Calculated properties

At the DFT-r2SCAN level, vacancy-mediated migration of molybdenum in Au (Fm3̄m) (on Au's site, paired with a vacancy of Au) (remark: not checked against measurements) shows a barrier to long-range 3D migration of 1.16 eV, an energy of the highest solute–vacancy exchange transition state above the lowest-energy solute–vacancy pair of 1.16 eV and a binding energy of the solute–vacancy pair (positive values mean binding) of 0.04 eV.
According to DFT-r2SCAN, Ge_Al in alpha-Al₂O₃ (net spin 0 μB at charge -1 and 1 μB at charge -2) (remark: one charge is never the lowest (negative U); from an extrapolated curve; such barriers missed their lab check, and real ones can be far lower) has a classical thermal barrier for electron capture from the 1D configuration-coordinate model, starting charge state -1 of 0.39 eV and a Marcus electron-capture barrier, q = -1 of 0.36 eV.
According to DD-PBE0 on HSE06 geometries, La on Hf's site next to Ta on Hf's site in HfO2 (Pca21) (charge -3, spin 1/2, about C1 symmetry, nucleus: O with 1 Ta at 2.05 Å, 2 Hf at 2.07 Å and 1 La at 2.57 Å, 2.05 Å from the atom with the most spin) (remark: the electron may be partly the host's own) has an isotropic ¹⁷O hyperfine constant A_iso of 0.86 MHz, a uniaxial hyperfine constant b of the oxygen-17 nucleus (A∥ = a + 2b) of -4.57 MHz and an atomic spin population (Voronoi partitioning) of 0.049 electrons.
According to r2SCAN+rVV10, rock salt AlN with Be on 8.33% of the cation sites and Zr on 8.33% of the cation sites (stress-free, one quasi-random Al40Be4Zr4N48 cell) has a volume per cation of 17.19 Å3.
At the DFT-HSE06 level, Ge on Ga's site next to interstitial N in wurtzite GaN (P63mc) (charge +1, spin 1/2, about C1 symmetry, nucleus: N with 4 Ga at 1.93 to 1.96 Å, 2.82 Å from the atom with the most spin) shows a ¹⁴N isotropic hyperfine coupling constant of 8.18 MHz, a ¹⁴N anisotropic hyperfine constant b (A∥ = a + 2b) of 1.97 MHz, an e²Qq/h (¹⁴N) of 0.47 MHz, an asymmetry parameter η of 0.81, an atomic spin population (Voronoi partitioning) of 0.036 electrons and a l = 0 projected spin population in the atom's PAW sphere of 0.003 electrons.
At the optB88-vdW//rev-vdW-DF2 level, Al(acac)(CH₃)₂* → Al(CH₃)₂* + acac* on Ru(101̄1) (acac: acetylacetonate) (remark: the same calculation in rev-vdW-DF2 missed its lab check; the path may rise further; only an estimate, as no saddle converged) shows a transition-state energy relative to the adsorbed reactant of 1.60 eV and a transition-state energy referenced to the vapour-phase reactant of -1.30 eV.
According to ωB97X-D3(BJ), the gas-phase reaction Ru(dmpd)2 + Si(OH)(NH2)3 → Ru(OSi(NH2)3)(dmpd) + Hdmpd (second reactant: a molecular model of a silanol on nitride; surface modeled: silicon nitride; Hdmpd: 2,4-dimethyl-1,3-pentadiene, dmpd: 2,4-dimethylpentadienyl) has a ΔS‡(298 K, 1 bar) relative to separated reactants on the singlet surface of -191.2 J/(mol K) and a ZPE correction to the singlet barrier height measured from the isolated reactants of -9.4 kJ mol⁻¹.
At the rev-vdW-DF2 level, an ordered monolayer of the carboxylic acid C9H18O2 (R-COOH → RCOO* + H*, R = octyl, H* on a surface anion) on pristine m-ZrO₂(001) (remark: not checked against measurements; the surface may rebuild to a lower form; a small difference, which magnifies errors; at one density or more, includes a rearrangement of the surface) shows a differential reaction energy per molecule from 2.48 to 3.73 molecules/nm² (negative = favorable) of -2.6 eV.
According to r2SCAN+rVV10, a 5-atom Ni cluster on Si(111), with one CH3 on each top Si atom (lowest heaped or upright form) (remark: an atom lies within the surface; the lowest form lies wholly beneath the top layer) has a shortest Ni-Ni bond length in the cluster of 2.55 Å, a distance to the nearest surface Si atom of 2.22 Å, a net Bader charge of the cluster of -1.66 e and an E_adh, frozen free-cluster reference (positive = bound) of 15.93 eV.
According to r2SCAN+rVV10, one adsorbed Ni atom on an Nb(100) substrate (remark: this method missed its lab check on metal adatoms) has an adsorption energy relative to the free atom (negative = bound) of -4.953 eV.
At the HSE06 on r2SCAN geometries level, an O atom (bonded to 3 Ga at 1.88 to 1.89 Å) in amorphous Ga-Zn oxide (Ga:Zn = 5:1) (defect-free, quenched sample 5) (remark: such values missed their lab check; a learned potential made the glass) shows a ¹⁷O quadrupole coupling constant (C_Q) of 6.27 MHz.
At the r2SCAN+rVV10//rev-vdW-DF2 level, the reaction SiH3Cl* → SiH3* + Cl* on Si-terminated MnP-type RhSi(011) (axes b < a < c) precovered with 4.4 PF3 per nm² (1.58 nm² cell) (remark: the same calculation in rev-vdW-DF2 missed its lab check on clean surfaces' barriers; an adsorbed state may be short-lived) shows a transition-state energy relative to the adsorbed reactant of 1.33 eV.
At the HISS level, substitutional F at the O site in a-InGaZnO with In:Ga:Zn = 3:2:1 (at an O site originally bonded to Ga at 1.86 Å, Ga at 1.95 Å, In at 2.15 Å) (remark: a learned potential made the glass; not checked against measurements; one site in one model; a lower form exists; includes a lasting rearrangement of the glass) shows a Fermi level, counted upwards from the conduction band minimum, at which the ion takes two electrons and parts into a neutral O vacancy and a distant ion (charge +1) of 0.72 eV.
According to DFT-PBEsol, Pb_Zn in ZnInGaO₄ (zinc indium gallium oxide) (R3m) (ordered model, charge +2) (remark: its small supercell probably lowers the symmetry) has a minimum principal value of the onsite force-constant tensor Φii of the lead atom of 21.4 eV/Å², an intermediate principal on-site spring constant k_mid of lead of 21.5 eV/Å² and an on-site spring constant k_max of lead in the direction of greatest stiffness of 23.5 eV/Å².
According to harmonic transition-state theory on RPBE//rev-vdW-DF2, Ru(CH₃C(CH)C(CH₂)CH₃)* → Ru* + CH₃C(CH)C(CH₂)CH₃* on RuAl(110) (mixed Al/Ru termination) has a base-10 logarithm of the forward reaction rate constant in s⁻¹ at 200 °C of 4.5, a base-10 logarithm of the forward reaction rate constant in s⁻¹ at 300 °C of 6.0, a base-10 logarithm of the forward reaction rate constant in s⁻¹ at 400 °C of 7.0 and a log10 of the site-normalized backward rate constant in s⁻¹ at unit coverages, 300 °C of 7.8.
According to ωB97M-V/SMD//B3LYP-D4, the intermediate state in Zn-S bond cleavage by HCl(aq) in ZnS modeled as the cluster Zn(OH)(H₂O)₂-SH (3 further explicit waters, etchant at 1 mol/L, its parts already together, a path on which the metal first binds the new group; at this point: with the bond whole and a new group other than water on the metal) has a Zn-S Wiberg bond order (bond to the leaving group) of 0.33, a charge of the central Zn in Knizia's intrinsic atomic orbital scheme of 1.44 e, a partial charge on the leaving sulfur from intrinsic atomic orbital analysis of -0.78 e and a WBI of the newly formed Zn–Cl bond of 0.24.
According to DD-RSH-CAM, Sr_In in cubic In₂O₃ (on the 8a site with 6 O neighbours at a mean 2.18 Å) has a nearest-neighbour distance dNN of Sr (neighbour: O), charge +1 of 2.39 Å and a Δr(Sr) from the lattice site, q = +1 of 0.02 Å.
At the DFT-r2SCAN level, cleavage along the (110) plane of CeO₂ (cerium oxide) (Fm3̄m) (fluorite-type structure, with a stepped cut in a cell of 3.85 × 10.88 Å) (remark: not checked against measurements; may depend on the slab's thickness) shows a relaxed work of separation W_sep for the lowest-energy structure found with r2SCAN (both surfaces combined) of 2.21 J m-2.
According to rev-vdW-DF2, the transition state for B diffusion into Cu(110) (1.8 B atoms/nm², between its most stable site on the surface and that up to 2.15 Å deep) (remark: the saddle leads to a state with a displaced host atom) has a perpendicular height of boron measured from the outermost atoms of the clean surface of 0.08 Å, a nearest B–Cu separation of 1.96 Å and a Bader net atomic charge Q(B) of -0.12 e.
According to r2SCAN molecular dynamics, one impact of a neutral 50 eV Ar atom on HCl-treated α-cristobalite SiO₂(101), 4.9 single silanols and 2.5 added HCl per nm² (incident along the normal, aimed at a point 0.1 Å from the highest Si atom, on a line that passes 1.16 Å from H 0.5 Å above the top and 0.81 Å from O 0.1 Å below the top, slab at 0 K, depths below the host's highest atom, negative above it) (remark: one trajectory, not a mean) has a potential energy gain after 295.2 fs of 17.16 eV.
According to PBEsol on r2SCAN geometries, vacancy-mediated migration of gold in intermetallic NbAl₃ (I4/mmm) (on Al's site, paired with a vacancy of Al, rich limits set by the pure elements or spontaneous vacancies, ignoring other compounds) (remark: the same calculation in r2SCAN missed its lab check; diffusion in real samples may be far faster) has a diffusion activation energy at the equilibrium vacancy concentration under Nb-rich conditions of 3.54 eV and a diffusion activation energy at the equilibrium vacancy concentration under Al-rich conditions of 4.11 eV.
According to ωB97M-V/SMD//B3LYP-D4, the aqueous cleavage of the Si-Si bond of Si(OH)3-Si(SiH3)(GeH3)2 (a cluster model of SiGe) by HF (3 further explicit waters, etchant at 1 mol/L, associative path) (remark: this method missed its lab check; in ωB97M-V/SMD it lies below a neighboring minimum, so is no barrier from that side) has a free energy of the H-transfer transition state TS3 relative to the isolated reactants at 25 °C of 33.9 kJ mol⁻¹.
At the r2SCAN+rVV10 level, the reaction Si-N + HBr → Si-Br + H-N of one molecule with one Si-N bond in amorphous-phase Si₄O₅N₂ (at one 1.62 Å bond picked for a low transition state, with the attacked Si bonded to 4 N, and the leaving N to 2 Si at an angle of 142° to the bond, with the molecule beside it, before it reacts) (remark: a learned potential made the glass) shows a Bader charge on the attacked Si atom of 3.09 e, a Bader charge q(N) of the leaving atom of -2.23 e, a net Bader charge on the reacting molecule's Br of -0.12 e and a QTAIM charge of the transferred H atom of 0.16 e.
According to r2SCAN ΔSCF on r2SCAN+rVV10 geometries, a C atom (in C5H5; bonded to H and 2 C, and to Al of the surface) of the adsorbed product of the step RuCp2 → Ru(C5H5)* + C5H5* on Al(111) (clean surface) (coverage 0.91 per nm²) (remark: its lab check passed, but had no case like this; the product may have lower forms) has a C 1s binding energy (referenced to the Fermi level, calibrated to one measured line) of 284.26 eV.
According to RPBE on rescaled rev-vdW-DF2 geometries, the In_Si defect 3.3 Å beneath the Ni/Si-terminated (010) surface of NiSi (axes b < a < c) (remark: the same calculation in rev-vdW-DF2 missed its lab check on pure metals) has an energy change on replacing one silicon atom with indium drawn from gaseous InH₃ less 3/2 H₂, the removed atom going to solid silicon of -0.39 eV and a segregation energy E_seg with respect to the same type of site at a depth of 5.0 Å (negative if this site is favoured) of -0.15 eV.
At the r2SCAN on PBEsol geometries level, randomly placed Mg atoms on Ir sites in Ir (Fm-3m) (5.8 per 100 lattice sites) shows an approximate percentage of the projected density of states at EF on Ir atoms of 100 % and an approximate percentage of the projected density of states at EF on Mg atoms of 0.0 %.
At the harmonic transition-state theory on r2SCAN+rVV10//rev-vdW-DF2 level, the reaction CoCp(CO)2* → Co(CO)2* + (Cp)* on Si-terminated CoSi2(111) precovered with 8.1 H per nm² (1.49 nm² cell) (remark: the same calculation in rev-vdW-DF2 missed its lab check on clean surfaces' barriers; the layer has a lower arrangement that the search missed; DFT didn't follow the whole path; may be too fast, as any rise to the separated fragments isn't counted) shows a base-10 logarithm of the forward reaction rate constant in s⁻¹ at 200 °C of 4.7, a base-10 logarithm of the forward reaction rate constant in s⁻¹ at 300 °C of 6.1, a base-10 logarithm of the forward reaction rate constant in s⁻¹ at 400 °C of 7.2 and a log10(reaction probability per collision from the gas) at 300 °C, site blocking by the layer ignored of -1.3.
According to RPBE//rev-vdW-DF2, the dissociation of adsorbed SiH₃Cl into adsorbed SiH₃ and adsorbed Cl on the Si-terminated (011) surface of PtSi (b < a < c setting) precovered with 5.1 F per nm² (1.58 nm² cell) has a transition-state energy referenced to the vapour-phase reactant of 2.18 eV and a ΔEa,app (covered − clean), with gas-phase reference states of 1.30 eV.
At the binary-encounter-Bethe (BEB) theory on G0W0 levels//ωB97X-D3(BJ) level, gaseous SnMe2Et (name: ethyldimethyltin) (remark: not checked against measurements) shows a rate coefficient for ionization by electron impact (Maxwell–Boltzmann distribution, k_BT_e = 2 eV) of 8.6e-16 m³/s, a rate coefficient for ionization by electron impact (Maxwell–Boltzmann distribution, k_BT_e = 3 eV) of 5.4e-15 m³/s, a rate coefficient for ionization by electron impact (Maxwell–Boltzmann distribution, k_BT_e = 5 eV) of 3e-14 m³/s and a rate coefficient for ionization by electron impact (Maxwell–Boltzmann distribution, k_BT_e = 10 eV) of 1.4e-13 m³/s.
At the LAK on r2SCAN geometries level, an In atom (bonded to 6 O; 2.98 Å from the defect) at interstitial H (charge +1; as a hydroxyl; nearest metals Ga at 2.3 Å, In at 2.6 Å, In at 2.6 Å, Ga at 2.7 Å and Ga at 2.7 Å) in amorphous indium gallium oxide with an atomic In:Ga ratio of 1:2 (remark: such values missed their lab check, which had only other elements; a learned potential made the glass) shows a QCC C_Q for In-115 of -320 MHz.
At the DFT-r2SCAN level, an O atom (bonded to 2 In and 1 Ga; 3.01 Å from the defect) at interstitial H (charge -1; as a hydroxyl; nearest metals Ga at 2.5 Å, In at 2.7 Å, Ga at 2.9 Å, In at 2.9 Å and Ga at 3.1 Å) in amorphous In-Ga-Zn-O (In:Ga:Zn = 2:3:1) (remark: such values missed their lab check; a learned potential made the glass; metals trap two of the electrons, and in HSE06 such forms are almost never as stable as charge +1; the sign means little, as η is near 1) shows a ¹⁷O quadrupole coupling constant (C_Q) of -4.24 MHz and an electric field gradient asymmetry parameter of 0.91.
According to RPBE//rev-vdW-DF2, the surface reaction SiHCl₃_ad → SiCl₃_ad + H_ad on Si-terminated TaSi₂(101̄2) in the presence of 15.7 coadsorbed F per nm² (1.53 nm² cell) (remark: the surface itself rearranges; the layer rearranges into a lower form than its reference; the layer has a lower arrangement that the search missed; counts from the reactant's rearranged layer; the top may be too high, as its layer is in a higher form than the reactant's; the search may have missed a lower arrangement of the layer; may include a further rebuilding of the surface; the reactant is unbound in this method, so this means little) has a transition-state energy relative to the adsorbed reactant of 2.47 eV.